Sb1 Sr1 Y1 (space group #139) by r2SCAN+rVV10 => unscreened intraband plasma energy 2.52 eV, lowest bare plasma energy over all polarisations 1.08 eV, first (lowest) plasmon energy 12.57 eV, fraction of incident sunlight absorbed by an opaque specimen 66 %, T_vis of a 10 nm film 50 %, energy width ΔE of the hyperbolic window 0.26 eV
MnPdPtCu (space group F-43m) by r2SCAN => Mn 3d PDOS per atom integrated over occupied states 5.4, barycentre of the filled part of the Mn 3d band referenced to the Fermi energy -3.05 eV, Pd 4d PDOS per atom integrated over occupied states 9.4, barycentre of the filled part of the Pd 4d band referenced to the Fermi energy -3.11 eV, Pt 5d PDOS per atom integrated over occupied states 9.2, barycentre of the filled part of the Pt 5d band referenced to the Fermi energy -3.30 eV